Calculated properties

amorphous-phase SrTiO3, reaction Sr-O + NH3 → Sr-NH2 + H-O of one molecule with one Sr-O bond, at one 2.5 Å bond picked as typical, with the attacked Sr bonded to 8 O, and the leaving O to 1 Ti and 4 Sr at angles of 87°, 95°, 104° and 105° to the bond, in the product by r2SCAN+rVV10 (remark: a learned potential made the glass; other bonds change too; the attacked bond doesn't fully break) => q_Bader(attacked Sr) 1.61 e, Bader charge on the leaving O atom -1.34 e, Bader charge on the N atom of the molecule -1.43 e, net Bader charge on the transferring H 0.60 e